AlGa6Y [No. 123], neutral C_i, 64-atom host supercell, chemical potentials taken from the elemental phases / HSE06 (remark: doubtful: it includes the strain energy of another functional's geometry) / energy of formation: 1.86 eV
Ag9In2Ga [P4/mmm], neutral In interstitial, 24-atom cell, from the pure elements / PBEsol (remark: doubtful) / energy of formation: 3.61 eV
Ir2Ni3Cu3Al8 [P4mm], neutral Cu vacancy (next to 8 Al, 5 Cu and 1 Ni), 32-atom cell, from the pure elements / PBEsol / energy of formation: 0.60 eV
Mn2K3O8 [No. 166], neutral Va_Mn, 26-atom host supercell, chemical potentials taken from the elemental phases / AM05 (remark: doubtful: it includes the strain energy of another functional's geometry) / energy of formation: 15.71 eV